formula; space group; system; theory; remark; result
ZrCo5; F-43m; Ni substituting for Co (16-fold site), 1 in 20; DFT-r2SCAN; -; "near-Fermi-level density of states (DOS, window half-width ≈ 0.4 eV) 1.038 states/eV per atom; spin polarization P close to the Fermi level -63.24 %; total spin moment m_s of the cell 28.8 μ_B; largest on-site spin moment 1.900 μ_B"
BaIr2BP; I4mm; Ga replacing B, 1 in 5; DFT-HSE06; -; near-Fermi-level density of states (DOS, window half-width ≈ 0.4 eV) 0.201 states/eV per atom
anti-CdI2-type Ti2O; -; Re replacing Ti, 1 in 18; DFT-PBEsol; -; near-Fermi-level density of states (DOS, window half-width ≈ 0.4 eV) 0.513 states/eV per atom
ScVCr2O6; R3; Mg replacing Cr (site 1 of 2), 1 in 8; DFT-PBEsol; -; "near-Fermi-level density of states (DOS, window half-width ≈ 0.4 eV) 0.376 states/eV per atom; spin polarization P close to the Fermi level -84.40 %; total spin moment m_s of the cell 14 μ_B; largest on-site spin moment 2.334 μ_B"
Ta3Nb2Au; P4/mmm; neutral Nb on the Ta site (next to 4 Au, 4 Nb and 6 Ta), 24-atom cell; HISS; -; near-Fermi-level density of states (DOS, window half-width ≈ 0.4 eV) 0.768 states/eV per atom
CoAu2CuSn4; P2/m; Pt replacing Cu, 1 in 4; HISS; -; near-Fermi-level density of states (DOS, window half-width ≈ 0.4 eV) 0.308 states/eV per atom
ZrAg5; C2/m; -; DFT-r2SCAN; -; near-Fermi-level density of states (DOS, window half-width ≈ 0.4 eV) 0.428 states/eV per atom
CaZnGa3; I-4m2; neutral vacant Ga site (5-fold site), 25-atom cell; HSE03; -; near-Fermi-level density of states (DOS, window half-width ≈ 0.4 eV) 0.279 states/eV per atom
HfZr3In4N8; I4mm; -; BEEF-vdW; -; near-Fermi-level density of states (DOS, window half-width ≈ 0.4 eV) 0.186 states/eV per atom
NbO; Pm-3m; -; DFT (LDA); -; near-Fermi-level density of states (DOS, window half-width ≈ 0.4 eV) 0.411 states/eV per atom
UAu2Sn; R-3m; Pb replacing Sn, 1 in 8; DFT-PBEsol; -; "near-Fermi-level density of states (DOS, window half-width ≈ 0.4 eV) 1.740 states/eV per atom; total spin moment m_s of the cell 0.000 μ_B; largest on-site spin moment 2.055 μ_B"
B2 PdAl; Pm-3m; Cd replacing Pd, 1 in 16; HISS; -; near-Fermi-level density of states (DOS, window half-width ≈ 0.4 eV) 0.254 states/eV per atom
CaRhAsF; P4/nmm; neutral vacant Ca site, 32-atom cell; SG4; -; near-Fermi-level density of states (DOS, window half-width ≈ 0.4 eV) 0.353 states/eV per atom
Ir3NiSi2; Pmc2_1; Ge replacing Si (next to 9 Ir and 1 Ni), 1 in 8; BEEF-vdW; -; near-Fermi-level density of states (DOS, window half-width ≈ 0.4 eV) 0.621 states/eV per atom
Y3Ir2Pd; Cmmm; neutral Pd on the Ir site, 24-atom cell; DFT-PBEsol; -; near-Fermi-level density of states (DOS, window half-width ≈ 0.4 eV) 0.474 states/eV per atom
V2MoSi; P4_2/mmc; -; DFT (LDA); doubtful: the average over energy may be far from the value at the Fermi level itself, and can even change the other way; near-Fermi-level density of states (DOS, window half-width ≈ 0.4 eV) 0.831 states/eV per atom
MgAgZn2Se4; I-42m; -; TM; -; near-Fermi-level density of states (DOS, window half-width ≈ 0.4 eV) 0.516 states/eV per atom
Ca2MgRh4As3; P-4m2; Bi replacing As (4-fold site), 1 in 12; rMS-RPBEl; -; near-Fermi-level density of states (DOS, window half-width ≈ 0.4 eV) 0.440 states/eV per atom
LaRuGe; P4/nmm; neutral H interstitial, 24-atom cell; DFT-PBEsol; -; near-Fermi-level density of states (DOS, window half-width ≈ 0.4 eV) 0.664 states/eV per atom
HfV3In2C2; P3m1; -; DFT-r2SCAN; -; near-Fermi-level density of states (DOS, window half-width ≈ 0.4 eV) 0.624 states/eV per atom
FePt6Pd; P4/mmm; -; BEEF-vdW; -; "near-Fermi-level density of states (DOS, window half-width ≈ 0.4 eV) 1.074 states/eV per atom; spin polarization P close to the Fermi level -11.21 %; largest on-site spin moment 3.220 μ_B"
TaNbMoMn; P4mm; Cr replacing Mn, 1 in 8; r²SCAN+rVV10; -; near-Fermi-level density of states (DOS, window half-width ≈ 0.4 eV) 0.637 states/eV per atom
MoWRu4Ni4; Amm2; -; SOGGA11; -; near-Fermi-level density of states (DOS, window half-width ≈ 0.4 eV) 1.300 states/eV per atom
TaSn4S6Se4; P3m1; N substituting for S (site 6 of 6), 1 in 18; r²SCAN+D3(BJ); -; near-Fermi-level density of states (DOS, window half-width ≈ 0.4 eV) 0.281 states/eV per atom
TcBr3; Pmmn; neutral Br vacancy (site 3 of 4), 32-atom cell; DFT-HSE06; doubtful: the run may have ended in a false, metastable or unconverged electronic or spin state; near-Fermi-level density of states (DOS, window half-width ≈ 0.4 eV) 0.545 states/eV per atom
Ge9C; R3m; -; vdW-DF3-opt2; -; near-Fermi-level density of states (DOS, window half-width ≈ 0.4 eV) 0.094 states/eV per atom
VPd3; Pm-3m; Y replacing Pd, 1 in 24; DFT-HSE06; doubtful: the cells may be in different spin or electronic states, so their differences needn't come from the stated change; "near-Fermi-level density of states (DOS, window half-width ≈ 0.4 eV) 0.294 states/eV per atom; spin polarization P close to the Fermi level 30.92 %"
Ti3Ru2Fe; P4/mmm; Mn replacing Ru, 12.5% Mn; DFT-PBEsol; doubtful: the average over energy may be far from the value at the Fermi level itself, and can even change the other way; near-Fermi-level density of states (DOS, window half-width ≈ 0.4 eV) 0.389 states/eV per atom
ScZr3O; Pm-3m; -; HSE03; -; near-Fermi-level density of states (DOS, window half-width ≈ 0.4 eV) 0.787 states/eV per atom
HfZrMoZn; F-43m; neutral Hf vacancy, 32-atom cell; HSEsol; -; near-Fermi-level density of states (DOS, window half-width ≈ 0.4 eV) 0.639 states/eV per atom
CaCo5; P6/mmm; Hf replacing Ca, 1 in 6; BEEF-vdW; -; "near-Fermi-level density of states (DOS, window half-width ≈ 0.4 eV) 1.344 states/eV per atom; spin polarization P close to the Fermi level -76.58 %; total spin moment m_s of the cell 45.51 μ_B; largest on-site spin moment 1.681 μ_B"
Au3Cu; Pm-3m; Bi substituting for Au, 1 in 24; DFT-HSE06; doubtful; near-Fermi-level density of states (DOS, window half-width ≈ 0.4 eV) 0.263 states/eV per atom